Calculated properties

[V(H2O)6]³⁺(aq) + Cl⁻(aq) ⇌ [VCl(H2O)5]²⁺(aq) + H2O by r²SCAN-D4/SMD//B3LYP-D4 with 12 explicit outer waters (remark: the same calculation in ωB97M-V/SMD missed its lab check; the method's mean absolute error on like measurements is 1.9 log units) → log stability constant (log₁₀ K) at 25 °C -1.2
the aqueous equilibrium [Cd(H2O)7]²⁺ + C5H7O2⁻ ⇌ [Cd(C5H7O2)(H2O)5]⁺ + 2 H2O, ligand, in any protonation state: acetylacetonate by PBE0-D3(BJ)/SMD//B3LYP-D4 with no outer waters (remark: the same calculation in ωB97M-V/SMD missed its lab check; the method's mean absolute error on like measurements is 8.8 log units) → log stability constant (log₁₀ K) at 25 °C 9.4
[Mn(H2O)6]²⁺ + H2PO4⁻ = [Mn(H2PO4)(H2O)5]⁺ + H2O (aqueous), ligand, in any protonation state: phosphate by PBE0-D3(BJ)/SMD//B3LYP-D4 with no outer waters (remark: the same calculation in ωB97M-V/SMD missed its lab check; the method's mean absolute error on like measurements is 8.8 log units) → log stability constant (log₁₀ K) at 25 °C 5.8
the aqueous equilibrium [CeF5]²⁻ + F⁻ ⇌ [CeF6]³⁻ by ωB97M-V/SMD//B3LYP-D4 with no outer waters (remark: this method missed its lab check; the method's mean absolute error on like measurements is 8.1 log units) → log stability constant (log₁₀ K) at 25 °C 6.0, standard molar Gibbs energy of reaction at 25 °C -34.3 kJ/mol
Cu(H2O)4+ + C5H5N = Cu(C5H5N)(H2O)2+ + 2 H2O (in water), ligand, in any protonation state: pyridine by DLPNO-CCSD(T)/CBS//B3LYP-D4 plus ωB97M-V/SMD solvation with no outer waters (remark: the same calculation in ωB97M-V/SMD missed its lab check; the method's mean absolute error on like measurements is 9.5 log units) → log stability constant (log₁₀ K) at 25 °C 8.4
the aqueous equilibrium [Fe(NH3)(H2O)5]³⁺ + NH3 ⇌ [Fe(NH3)2(H2O)4]³⁺ + H2O by LC-ωPBE-D3(BJ)/SMD//B3LYP-D4 with no outer waters (remark: the same calculation in ωB97M-V/SMD missed its lab check; the method's mean absolute error on like measurements is 8.8 log units) → log stability constant (log₁₀ K) at 25 °C 6.9
the aqueous equilibrium [Cu(H2O)6]²⁺ + C4H13N3 ⇌ [Cu(C4H13N3)(H2O)2]²⁺ + 4 H2O, ligand, in any protonation state: diethylenetriamine by r²SCAN-D4/SMD//B3LYP-D4 with 12 explicit outer waters (remark: the same calculation in ωB97M-V/SMD missed its lab check; the method's mean absolute error on like measurements is 1.9 log units) → log stability constant (log₁₀ K) at 25 °C 21.7
[Ru(H2O)6]³⁺(aq) + C6H15NO3(aq) ⇌ [Ru(C6H15NO3)(H2O)3]³⁺(aq) + 3 H2O, ligand, in any protonation state: triethanolamine by ωB97M-V/SMD//B3LYP-D4 with 12 explicit outer waters (remark: this method missed its lab check; the method's mean absolute error on like measurements is 1.8 log units) → log stability constant (log₁₀ K) at 25 °C 10.7, standard molar Gibbs energy of reaction at 25 °C -60.8 kJ/mol
the aqueous equilibrium [Cu(H2O)6]²⁺ + CH4N2O ⇌ [Cu(CH4N2O)(H2O)5]²⁺ + H2O, ligand, in any protonation state: urea by ωB97M-V/SMD//B3LYP-D4 with no outer waters (remark: this method missed its lab check; the method's mean absolute error on like measurements is 8.1 log units) → log stability constant (log₁₀ K) at 25 °C 2.5, standard molar Gibbs energy of reaction at 25 °C -14.2 kJ/mol
aqueous equilibrium [GaCl5]²⁻ + Cl⁻ ⇌ [GaCl6]³⁻ by r²SCAN-D4/SMD//B3LYP-D4 with 12 explicit outer waters (remark: the same calculation in ωB97M-V/SMD missed its lab check; the method's mean absolute error on like measurements is 1.9 log units; a species often fell apart among outer waters) → log stability constant (log₁₀ K) at 25 °C -9.6
[Au(H2O)4]³⁺(aq) + Br⁻(aq) ⇌ [AuBr(H2O)3]²⁺(aq) + H2O by ωB97M-V/SMD//B3LYP-D4 with 12 explicit outer waters plus a DLPNO-CCSD(T) correction found without them (remark: the same calculation in ωB97M-V/SMD missed its lab check; the method's mean absolute error on like measurements is 2.3 log units) → log stability constant (log₁₀ K) at 25 °C 15.5
the aqueous equilibrium [Pd(H2O)4]²⁺ + CH2N5⁻ ⇌ [Pd(CH3N5)(OH)(H2O)2]⁺ + H2O, ligand, in any protonation state: 5-aminotetrazolate by ωB97M-V/C-PCM//B3LYP-D4 with no outer waters (remark: the same calculation in ωB97M-V/SMD missed its lab check) → log stability constant (log₁₀ K) at 25 °C 25.0
the aqueous equilibrium [Y(H2O)8]³⁺ + NH2OH ⇌ [Y(NH2OH)(H2O)7]³⁺ + H2O, ligand, in any protonation state: hydroxylamine by r²SCAN-D4/SMD//B3LYP-D4 with no outer waters (remark: the same calculation in ωB97M-V/SMD missed its lab check; the method's mean absolute error on like measurements is 8.8 log units) → log stability constant (log₁₀ K) at 25 °C 1.2
[Ru(H2O)6]^3+ + C4H4O4^2- = [Ru(C4H5O4)(OH)(H2O)4]^+ + H2O (aqueous), ligand, in any protonation state: succinate by ωB97M-V/C-PCM//B3LYP-D4 with no outer waters (remark: the same calculation in ωB97M-V/SMD missed its lab check) → log stability constant (log₁₀ K) at 25 °C 46.1
formation of [VF2(H2O)4]⁺ from [VF(H2O)5]²⁺ and F⁻ in water with loss of H2O by LC-ωPBE-D3(BJ)/SMD//B3LYP-D4 with no outer waters (remark: the same calculation in ωB97M-V/SMD missed its lab check; the method's mean absolute error on like measurements is 8.8 log units) → log stability constant (log₁₀ K) at 25 °C 21.0
Cu(H2O)4+ + C6H15NO3 = Cu(C6H15NO3)(H2O)+ + 3 H2O (in water), ligand, in any protonation state: triethanolamine by DLPNO-CCSD(T)/CBS//B3LYP-D4 plus ωB97M-V/SMD solvation with no outer waters (remark: the same calculation in ωB97M-V/SMD missed its lab check; the method's mean absolute error on like measurements is 9.5 log units) → log stability constant (log₁₀ K) at 25 °C 9.1
the aqueous equilibrium [Mg(H2O)6]²⁺ + HO2⁻ ⇌ [Mg(HO2)(H2O)5]⁺ + H2O, ligand, in any protonation state: peroxide by PBE0-D3(BJ)/SMD//B3LYP-D4 with no outer waters (remark: the same calculation in ωB97M-V/SMD missed its lab check; the method's mean absolute error on like measurements is 8.8 log units) → log stability constant (log₁₀ K) at 25 °C 7.3
anation of [SnF5(H2O)]⁻ by F⁻ to [SnF6]²⁻ in aqueous media (leaving group H2O) by ωB97M-V/SMD//B3LYP-D4 with 12 explicit outer waters plus a DLPNO-CCSD(T) correction found without them (remark: the same calculation in ωB97M-V/SMD missed its lab check; the method's mean absolute error on like measurements is 2.3 log units) → log stability constant (log₁₀ K) at 25 °C 2.0
the aqueous equilibrium [Fe(H2O)6]³⁺ + Br⁻ ⇌ [FeBr(H2O)5]²⁺ + H2O by ωB97M-V/SMD//B3LYP-D4 with no outer waters (remark: this method missed its lab check; the method's mean absolute error on like measurements is 8.1 log units) → log stability constant (log₁₀ K) at 25 °C 10.9, standard molar Gibbs energy of reaction at 25 °C -62.0 kJ/mol
aqueous equilibrium [TeF5]⁻ + F⁻ ⇌ [TeF6]²⁻ by DLPNO-CCSD(T)/CBS//B3LYP-D4 plus ωB97M-V/SMD solvation with no outer waters (remark: the same calculation in ωB97M-V/SMD missed its lab check; the method's mean absolute error on like measurements is 9.5 log units) → log stability constant (log₁₀ K) at 25 °C -5.4
[Ni(H2O)6]²⁺ + C7H5O2⁻ = [Ni(C7H5O2)(H2O)5]⁺ + H2O (aqueous), ligand, in any protonation state: benzoate by ωB97M-V/SMD//B3LYP-D4 with 12 explicit outer waters (remark: this method missed its lab check; the method's mean absolute error on like measurements is 1.8 log units) → log stability constant (log₁₀ K) at 25 °C 4.7, standard molar Gibbs energy of reaction at 25 °C -26.9 kJ/mol
[Ga(HO2)(H2O)5]²⁺ + HO2⁻ = [Ga(HO2)2(H2O)4]⁺ + H2O (aqueous), ligand, in any protonation state: peroxide by ωB97M-V/C-PCM//B3LYP-D4 with no outer waters (remark: the same calculation in ωB97M-V/SMD missed its lab check) → log stability constant (log₁₀ K) at 25 °C 26.5
the aqueous equilibrium [TiF3(H2O)3]⁺ + F⁻ ⇌ [TiF4(H2O)2] + H2O by PBE0-D3(BJ)/SMD//B3LYP-D4 with no outer waters (remark: the same calculation in ωB97M-V/SMD missed its lab check; the method's mean absolute error on like measurements is 8.8 log units) → log stability constant (log₁₀ K) at 25 °C 26.1
binding of C2H6O7P2²⁻ to [Ga(H2O)6]³⁺ in water to give [Ga(C2H6O7P2)(H2O)4]⁺ and 2 H2O, ligand, in any protonation state: 1-hydroxyethane-1,1-diphosphonate by r²SCAN-D4/SMD//B3LYP-D4 with 12 explicit outer waters (remark: the same calculation in ωB97M-V/SMD missed its lab check; the method's mean absolute error on like measurements is 1.9 log units) → log stability constant (log₁₀ K) at 25 °C 8.1
[TiCl(H2O)5]³⁺(aq) + Cl⁻(aq) ⇌ [TiCl2(H2O)4]²⁺(aq) + H2O by DLPNO-CCSD(T)/CBS//B3LYP-D4 plus ωB97M-V/SMD solvation with no outer waters (remark: the same calculation in ωB97M-V/SMD missed its lab check; the method's mean absolute error on like measurements is 9.5 log units) → log stability constant (log₁₀ K) at 25 °C 19.7
ligand-exchange equilibrium [Ni(C2H8N2)(H2O)4]²⁺ + C2H8N2 ⇌ [Ni(C2H8N2)2(H2O)2]²⁺ + 2 H2O in water, ligand, in any protonation state: ethylenediamine by r²SCAN-D4/SMD//B3LYP-D4 with 12 explicit outer waters (remark: the same calculation in ωB97M-V/SMD missed its lab check; the method's mean absolute error on like measurements is 1.9 log units; a structure keeps a stray imaginary mode) → log stability constant (log₁₀ K) at 25 °C 9.6
[Fe(H2O)6]^3+ + CH3O3S^- <=> [Fe(CH3O3S)(H2O)5]^2+ + H2O (aqueous), ligand, in any protonation state: methanesulfonate by ωB97M-V/SMD//B3LYP-D4 with 12 explicit outer waters (remark: this method missed its lab check; the method's mean absolute error on like measurements is 1.8 log units) → log stability constant (log₁₀ K) at 25 °C 2.8, standard molar Gibbs energy of reaction at 25 °C -15.8 kJ/mol
reaction [Co(NH3)4(H2O)2]³⁺ + NH3 ⇌ [Co(NH3)5(H2O)]³⁺ + H2O in aqueous solution by PBE0-D3(BJ)/SMD//B3LYP-D4 with 12 explicit outer waters (remark: the same calculation in ωB97M-V/SMD missed its lab check; the method's mean absolute error on like measurements is 2.2 log units) → log stability constant (log₁₀ K) at 25 °C 4.8
the aqueous equilibrium [Mn(H2O)6]³⁺ + Cl⁻ ⇌ [MnCl(H2O)5]²⁺ + H2O by r²SCAN-D4/SMD//B3LYP-D4 with no outer waters (remark: the same calculation in ωB97M-V/SMD missed its lab check; the method's mean absolute error on like measurements is 8.8 log units) → log stability constant (log₁₀ K) at 25 °C 17.8
[Mn(HO2)(H2O)5]²⁺ + HO2⁻ = [Mn(HO2)2(H2O)4]⁺ + H2O (aqueous), ligand, in any protonation state: peroxide by PBE0-D3(BJ)/SMD//B3LYP-D4 with no outer waters (remark: the same calculation in ωB97M-V/SMD missed its lab check; the method's mean absolute error on like measurements is 8.8 log units; spin-contaminated) → log stability constant (log₁₀ K) at 25 °C 18.9
reaction [MnCl2(H2O)4] + Cl⁻ ⇌ [MnCl3(H2O)2]⁻ + 2 H2O in aqueous solution by ωB97M-V/SMD//B3LYP-D4 with 12 explicit outer waters (remark: this method missed its lab check; the method's mean absolute error on like measurements is 1.8 log units) → log stability constant (log₁₀ K) at 25 °C -3.8, standard molar Gibbs energy of reaction at 25 °C 21.5 kJ/mol
[Ni(H2O)6]²⁺ + C2F3O2⁻ = [Ni(C2F3O2)(H2O)5]⁺ + H2O (aqueous), ligand, in any protonation state: trifluoroacetate by ωB97M-V/SMD//B3LYP-D4 with 12 explicit outer waters (remark: this method missed its lab check; the method's mean absolute error on like measurements is 1.8 log units) → log stability constant (log₁₀ K) at 25 °C 2.6, standard molar Gibbs energy of reaction at 25 °C -15.1 kJ/mol